Computed values

compound & symmetry & system & functional & result \\
\hline
BaPdAgBi$_{2}$ & P4/nmm & - & GGA-PBEsol & density of states within about 0.4 eV of the Fermi level 0.365 states/eV per atom \\
hexagonal yttrium disilicide & - & - & DFT-LDA & density of states within about 0.4 eV of the Fermi level 0.520 states/eV per atom \\
In$_{4}$HgSeTeS & Pm & 2 + 2 superlattice & r²SCAN & density of states within about 0.4 eV of the Fermi level 0.318 states/eV per atom \\
HfMn$_{2}$P$_{2}$ & I4/mmm & - & DFT-LDA & density of states within about 0.4 eV of the Fermi level 0.724 states/eV per atom \\
Fe2Co2Ni3Pd3 & Pc & 2 + 2 superlattice & GGA-PBEsol & density of states within about 0.4 eV of the Fermi level 1.065 states/eV per atom; spin polarisation near the Fermi level -61.37 %; largest spin moment on one atom 2.718 μB \\
TaNiP & Pnma & - & v2-sregTM & density of states within about 0.4 eV of the Fermi level 0.340 states/eV per atom \\
AlB2-type yttrium diboride & P6/mmm & - & SCAN & density of states within about 0.4 eV of the Fermi level 0.295 states/eV per atom \\
MgPd$_{3}$Cu$_{2}$ & P-3m1 & - & HSE & density of states within about 0.4 eV of the Fermi level 0.151 states/eV per atom \\